Simulation summary

According to r2SCAN on HSE06 geometries, a B atom occupying a Si lattice site complexed with a Na interstitial defect (B(Si)–Na(i)) in quartz (SiO2) (space group P3_221, trigonal) (charge +1, spin 1/2, about C1 symmetry, nucleus: Si with 4 O at 1.59 to 1.67 Å, 1.67 Å from the atom with the most spin) (remark: not fully relaxed; the isotropic part lacks core polarization) has an isotropic ²⁹Si hyperfine coupling a of 36.5 MHz and an axial ²⁹Si hyperfine coupling b (A∥ = a + 2b) of -0.60 MHz.

According to r2SCAN ΔSCF on r2SCAN+rVV10 geometries, an N atom (bonded to H, C and Si, and to Si of the surface) of intact adsorbed SiH2(NHtBu)2 on p(2×2) asymmetric-dimer reconstruction of clean Si(100) (at a coverage of 0.42/nm²) (remark: not checked against measurements; at best metastable, as a reacted form is lower) has a core-level N 1s binding-energy shift (relative to N bonded to H, C and Si in gaseous SiH2(NHtBu)2) of 1.15 eV, an initial-state part of the N 1s shift (relative to N bonded to H, C and Si in gaseous SiH2(NHtBu)2) of 3.36 eV and a final-state (screening) part of the N 1s shift (relative to N bonded to H, C and Si in gaseous SiH2(NHtBu)2) of -2.21 eV.

According to rev-vdW-DF2, a substitutional I atom in the top layer of Ru(10-11) (off-site relaxation of I) (remark: metastable, as the impurity lies lower away from the site) has a height of I above the clean surface's top atoms of 1.46 Å, a displacement of I from the lattice site of 1.59 Å, a distance from I to the nearest Ru of 2.73 Å, a Bader charge of I of -0.17 e and a largest displacement of a host atom of 0.05 Å.

According to DFT-r2SCAN, Ag on Zn's site next to Si on Zn's site in wurtzite ZnO (space group P63mc) (charge +1, C1 symmetry, local vibrational mode: the 2nd highest of 5) (remark: its lab check passed, but had no case like this) has an isotope shift of the harmonic wavenumber (³⁰Si in place of ²⁸Si at the defect's Si) of -11.9 cm-1.

According to r2SCAN+rVV10//rev-vdW-DF2, SiCl4* → SiCl3* + Cl* on N-precovered, Si-terminated Mo3Si(110) (11.8 N/nm²) (surface cell area 1.35 nm²) (remark: the same calculation in rev-vdW-DF2 missed its lab check on clean surfaces' barriers; the surface itself rearranges; the layer rearranges into a lower form than its reference; the layer has a lower arrangement that the search missed; counts from the reactant's rearranged layer; may include a further rebuilding of the surface) has an activation barrier from the adsorbed reactant of 0.40 eV.

According to LAK on r2SCAN geometries, a Zn atom (bonded to 5 O; 3.65 Å from the defect) at an O vacancy (charge +2; the missing O was bonded to 1 In and 2 Ga; nearest metals Ga at 2.4 Å, In at 2.5 Å, Ga at 2.5 Å, Zn at 2.9 Å and Zn at 3.3 Å) in amorphous In-Ga-Zn oxide (In:Ga:Zn = 1:3:2) (remark: such values missed their lab check; a learned potential made the glass) has a quadrupole coupling C_Q of ⁶⁷Zn of 14.6 MHz.

According to HSE06 on r2SCAN geometries, P-4m2 Si3Ge with 3.8×10²⁰ Tl atoms/cm³ occupying 3.12% of the Ge positions (atomically ordered alloy, neutral dopants on a regular lattice, r2SCAN cell of the dopant-free crystal, SOC off) (remark: not checked against measurements) has a Fermi level below the valence band edge of 0.179 eV and a Fermi level below the conduction band edge of 0.904 eV.

According to r2SCAN with semicore states, an O atom (bonded to 3 In and 1 Zn at 2.04 to 2.36 Å) in amorphous In-Ga-Zn oxide (In:Ga:Zn = 4:1:1) (defect-free, quenched sample 6) (remark: such values missed their lab check; a learned potential made the glass) has a quadrupole coupling C_Q of ¹⁷O of 3.44 MHz.

According to HISS, an As vacancy near the interface of Al2O3 on cation-terminated In0.5Ga0.5As(001) (2.0 Å into the In0.5Ga0.5As from interface 1, the upper cation-terminated (001) face of In0.5Ga0.5As against Al2O3, at a site bonded to 2 Ga + 2 In, Fermi level at the VBM of In0.5Ga0.5As, against grey As) (remark: one site in one model; includes a wider rearrangement of the stack; not converged with the cell's size; not checked against measurements) has a formation energy (charge -3) of 6.41 eV.

At the LAK on r2SCAN geometries level, an O atom (bonded to 4 In at 2.10 to 2.20 Å) in amorphous In-Ga oxide (In:Ga = 3:1) (defect-free, quenched sample 7) (remark: such values missed their lab check; a learned potential made the glass) shows a quadrupole coupling C_Q of ¹⁷O of 1.60 MHz.

At the transition-state theory on rev-vdW-DF2//r2SCAN+rVV10 level, the reaction CoCp(CO)2 → Co(C5H5)(CO)* + CO (neutral ligand's displacement) on β-Si3N4 (0001) surface with NH2 and NH densities of 6.0 and 6.0 nm⁻², respectively (1.50 nm² surface cell) (remark: not checked against measurements; a spin crossing wasn't calculated; its electronic state is in doubt) shows a log10 of the rate of crossing the barrier in s⁻¹ (from the gas at 1 Torr, per free site, 100 °C) of -14.3, a log10 of the rate of crossing the barrier in s⁻¹ (from the gas at 1 Torr, per free site, 200 °C) of -11.2, a log10 of the rate of crossing the barrier in s⁻¹ (from the gas at 1 Torr, per free site, 300 °C) of -9.1, a log10 of the rate of crossing the barrier in s⁻¹ (from the gas at 1 Torr, per free site, 400 °C) of -7.6, a log10 of the rate constant of crossing the barrier in s⁻¹ (from the adsorbed state, 100 °C) of -7.4 and a log10 of the rate constant of crossing the barrier in s⁻¹ (from the adsorbed state, 200 °C) of -3.2.

According to RPBE on r2SCAN+rVV10 geometries, Cs/1T-HfS2 monolayer with one upper-face S monovacancy (one Cs atom, no substrate) (remark: not checked against measurements; may not be converged) has a barrier to pass through the sheet from where it lands (from above) of 6.18 eV and a barrier to pass through the sheet from where it lands (from below) of 6.11 eV.

At the DFT-HSE06 level, In_Si near the a-SiO2/a-InGaZnO4 interface (interface 1, depth 1.4 Å into a-SiO2, 4 oxygen neighbors) (remark: one site in one model; this method missed its lab check; includes rebonding) shows a mass-weighted displacement ΔQ between the charge states (+1/0) of 9.6 amu^½ Å.

According to CCSD(T)//ωB97X-D3(BJ), the protolysis SnCl2 + CH3C(O)OH → Sn(CH3C(O)O)Cl + HCl (gas phase) has a reaction enthalpy at 298 K of -13.2 kJ/mol.

At the r2SCAN+rVV10//rev-vdW-DF2 level, atomic I adsorbed on Co/Si-terminated CoSi(100) precovered with 3.4 CH2CHCH2 per nm² (1.17 nm² cell) (remark: the same calculation in rev-vdW-DF2 missed its lab check on clean surfaces; the slab's lower magnetic state isn't used) shows an adsorption energy (negative if bound) of -2.83 eV and a change in adsorption energy from the clean surface (positive if weaker) of -0.04 eV.

At the ωB97M-V/SMD//B3LYP-D4 level, the first activated complex in the wet etching of the Ge-N bond of GeF3-NHGe(OH)3, a cluster for the oxidised surface of a Ge nitride, by HCl in water (3 further explicit waters, etchant at 1 mol/L, its parts already together, associative path; at this point: Ge-Cl forms) shows a Ge-N Wiberg bond order (bond to the leaving group) of 0.91, an intrinsic atomic orbital charge on the central Ge of 1.89 e, an intrinsic atomic orbital charge on the leaving N of -1.08 e and a Ge-Cl Wiberg bond order (forming bond) of 0.09.

According to RPBE on r2SCAN geometries, solute Sn atoms in MoP (space group P-6m2, hexagonal) (element-rich limits at μ_i = μ_i(pure element) or where a vacancy formation energy reaches zero, other compounds neglected) (remark: not checked against measurements) has an equilibrium activation energy of diffusion as an interstitial, from its most stable site (Mo-rich) of 8.68 eV and an equilibrium activation energy of diffusion as an interstitial, from its most stable site (P-rich) of 7.42 eV.

According to r2SCAN ΔSCF on HSE06 geometries, a Si atom (bonded to 1 H at 1.54 Å, 1 O at 1.70 Å and 2 Si at 2.31 to 2.35 Å; bonded to the added H; 0.7 Å into the Si from the interface) at interstitial H (charge -1; 0.9 Å into the Si from the interface) in a stack of Al2O3 on Si(001) (remark: atoms' shifts narrowly missed their lab check; one small model of the interface; the frozen core made Si's shifts 12% too large in test molecules) has a core-level Si 2p binding-energy shift (relative to the mean line inside the Si without the defect) of 0.89 eV.

According to r2SCAN on HSE06 geometries, an Ir atom occupying a Ti lattice site (IrTi) in tetragonal SrTiO3 (charge +2, spin 3/2, about C1 symmetry, nucleus: O with 1 Ir at 1.91 Å, 1 Ti at 2.08 Å and 2 Sr at 2.68 to 2.77 Å, 1.91 Å from the atom with the most spin, mean of 2 alike) (remark: some of the distortion may be the host's own; in a test radical the isotropic part was over 25% off the all-electron value) has an isotropic ¹⁷O hyperfine coupling a of -7.21 MHz and an axial ¹⁷O hyperfine coupling b (A∥ = a + 2b) of 5.14 MHz.

According to DFT-PBEsol, the band of the O-H stretch of weakly hydrogen-bonded OH bonded to two Al (the higher in wavenumber of 2 such; one mode per cell) at the reacting site before the step O-SiMe3* + AlMe3 → O-AlMe2* + SiMe4 (earlier: SiMe3(NMe2) binds at O-H and loses NMe2 as HNMe2) on surface-hydroxylated α-Al2O3(0001) with bridge-bonded OH at an areal density of 15.3 nm⁻² (cell area 1.4 nm²) (remark: such values missed their lab check in r2SCAN+rVV10) has a harmonic wavenumber of 3744 cm-1.

At the PBEsol on HSE06 geometries level, a C atom occupying an O lattice site complexed with a Ta atom occupying a Hf lattice site (CO–TaHf) in monoclinic HfO2 (space group P2_1/c, monoclinic) (charge -2, spin 1/2, on the O site with 4 Hf at a mean 2.20 Å, about C1 symmetry, nucleus: Hf with 6 O at 2.08 to 2.30 Å and 1 C at 2.15 Å, 3.9 Å from the atom with the most spin) (remark: hardly checked against measurements for such a metal; the isotropic part lacks core polarization) shows an isotropic ¹⁷⁷Hf hyperfine coupling a of 12.3 MHz and an axial ¹⁷⁷Hf hyperfine coupling b (A∥ = a + 2b) of 0.95 MHz.

According to PBEsol + spin-orbit coupling + Landauer transport, interstitial O at the Σ27 35.4° asymmetric GB (1 -4 1)/(-11 -4 5) in fcc Ir (ML-potential energy ranking 40 of 123 (1 = lowest energy), solute loading 1.06 atoms per nm²) (remark: the same calculation in r2SCAN missed its lab check on pure metals' clean boundaries; the solute changed the boundary's structure) has a specific resistance added to the clean boundary's of 0.029 fΩ m², a specific resistance of 0.677 fΩ m², a mean electron reflection probability (incident from the (1 -4 1) grain) of 56.8 %, a mean electron reflection probability (incident from the (-11 -4 5) grain) of 56.5 % and a Landauer conductance per area of 0.8368 ×10¹⁵ S/m².

At the DFT-r2SCAN level, tetragonal (P42/nmc) HfO2 with Sr on 6.25% of the cation sites and Ta on 12.5% of the cation sites (stress-free, one quasi-random Hf26Ta4Sr2O64 cell) (remark: not checked against measurements; the tetragonal cell is distorted, and is tetragonal only on average) shows a shortest edge of the pseudocubic cell of 5.098 Å, a middle edge of the pseudocubic cell of 5.124 Å and a longest edge of the pseudocubic cell of 5.155 Å.

At the r2SCAN+rVV10 level, O3/Au(111), clean surface (adsorbed without dissociation, 0.86/nm²) (remark: this method missed its lab check; the real surface's reconstruction is left out) shows an adsorption energy (negative if bound) of -1.37 eV.

According to PBEsol ΔSCF on r2SCAN geometries, an As monovacancy complexed with a H interstitial defect (V(As)–H(i)) in B3 AlAs (charge +2, atom: Al with 3 As at 2.39 to 2.40 Å, 2.9 Å from the defect) (remark: such values missed their lab check, which had only other elements; one k-point can split like atoms by about 0.3 eV) has a core-level Al 2p binding-energy shift (relative to the perfect crystal) of 1.13 eV.

At the rev-vdW-DF2 level, SiH2I2 adsorbed on the CH3O-precovered Si-terminated NbSi2(10-12) surface (7.8 CH3O/nm²) (surface cell area 1.53 nm²) (remark: the surface itself rearranges; it may split as it lands) shows a I-Si bond length within the adsorbate of 2.46 Å and a Si-H bond length within the adsorbate of 1.49 Å.

At the DFT-r2SCAN level, an O atom (bonded to 3 In and 1 Ga; to 2 In and 1 Ga without the defect; 3.01 Å from the defect) at interstitial H (charge -1; as a hydroxyl; nearest metals Ga at 2.6 Å, In at 2.7 Å, In at 2.9 Å, In at 2.9 Å and Ga at 2.9 Å) in amorphous indium gallium oxide with an atomic In:Ga ratio of 1:1 (remark: such values missed their lab check; a learned potential made the glass; metals trap two of the electrons, and in HSE06 such forms are almost never as stable as charge +1; the sign means little, as η is near 1) shows a quadrupole coupling C_Q of ¹⁷O of -3.57 MHz and a field-gradient asymmetry η of 0.95.

At the r2SCAN+rVV10//rev-vdW-DF2 level, AlCpI2 adsorbed on Al-terminated Ni2Al3(10-11) (remark: the same calculation in rev-vdW-DF2 missed its lab check on binding energies; an adsorbate's ring lies on the surface, and has nearly left its metal; some starts fell apart, so it may be short-lived) shows a harmonic free energy of adsorption at 10 Pa (200 °C) of -1.33 eV, a harmonic free energy of adsorption at 10 Pa (300 °C) of -1.02 eV and a harmonic free energy of adsorption at 10 Pa (400 °C) of -0.71 eV.

At the DFT-r2SCAN level, vacancy-mediated In diffusion in TiSi (space group Pnma, orthorhombic) (Si-site substitution plus Si vacancy, b < c < a cell convention) (remark: not checked against measurements) shows a solute-vacancy binding energy (positive if they attract) of 0.30 eV.

At the r2SCAN on HSE06 geometries level, a Zr atom occupying a La lattice site complexed with the O self-interstitial (Zr(La)–O(i)) in hexagonal La2O3 (space group P-3m1, trigonal) (charge +2, spin 1/2, about C1 symmetry, nucleus: O with 4 La at 2.36 to 2.45 Å, 3.78 Å from the atom with the most spin) (remark: in a test radical the isotropic part was over 25% off the all-electron value) shows an isotropic ¹⁷O hyperfine coupling a of -5.16 MHz and an axial ¹⁷O hyperfine coupling b (A∥ = a + 2b) of -4.75 MHz.

According to DFT (LDA), sodium and aluminum co-doped ZnO, hexagonal BN-like polymorph with planarity enforced, 8.33% and 8.33% of cation sites respectively (zero pressure, one Zn40Na4Al4O48 SQS) (remark: not checked against measurements) has an energy relative to the wurtzite phase of 71.4 meV per formula unit.

According to HISS, a Ru atom occupying a Sn lattice site (RuSn) in rutile SnO2 (M_tot = 3 μ_B at q = +1, M_tot = 2 μ_B at q = 0) (remark: such values missed their lab check) has an emission width at 0 K (electron capture at charge +1) of 0.50 eV and an emission width at 0 K (hole capture at charge 0) of 0.48 eV.